First-principles data

HSE06 gives a (0 1 0) slab of TaW2Mo4 (space group Cm, monoclinic) (7.9 Å slab) a workfunction of 4.1 eV.
r2SCAN predicts that the (10-11) surface of D019 Ti3Sn (space group P63/mmc) (10.3 Å film) has a mean nearest-neighbor separation of 2.762 Å, a slab thickness d between the centres of the outermost atoms of 9.350 Å and a min. internuclear distance of 2.601 Å.
HSE06 gives a lanthanum-on-strontium substitution (La_Sr) in SrPtPd2As (space group C2/m, monoclinic) (substitution level 1/6) a near-Fermi-level density of states (DOS, window half-width ≈ 0.4 eV) of 0.357 states/eV per atom.
r2SCAN gives a neutral Cu-on-Al antisite in ScCu9Al2 (space group C2/m) (36-atom cell, from the pure elements) a ΔEf of 0.9 eV.